Computed values

At the PET-OMat-S (machine-learned potential) level, tetragonal Al4Co6CuRu (No. 107) shows an E_form of -0.2 eV/atom. According to DFT-HSE06, orthorhombic In3S2Sb (No. 69) has a V/N of 25 Å³/atom. At the PET-MAD-S 1.6+D3(BJ) (machine-learned potential) level, orthorhombic Br4K3Rb (No. 65) (remark: without LO-TO splitting) shows a maximum zone-center phonon frequency (no LO-TO splitting) of 142 1/cm. At the DFT-HSE06 level, triclinic Br3Ca (No. 2) shows a calculated bandgap of 3.1 eV. According to DFT-r2SCAN, monoclinic Bi2Fr2Ga2O (No. 12) (remark: doubtful: the gap is so narrow that the bands may be inverted) has a directionally averaged hole effective mass (harmonic mean) of 0.941 mₑ. At the DFT-PBEsol level, tetragonal Ge5Sn3 (No. 115) (+1.5% isotropic strain within the (110) plane) shows a lowest ω_opt(Γ) (< 0 if imaginary) of 47.33 1/cm. At the r2SCAN+D4 level, orthorhombic Ba3MgO4 (No. 47) (remark: doubtful: it includes the strain energy of another functional's geometry) shows an E_form of -2.6 eV/atom. At the r2SCAN+SOC level, tetragonal InZn2Zr3 (No. 123) shows a DOS near EF (about ±0.2 eV) of 0.814 states/eV per atom.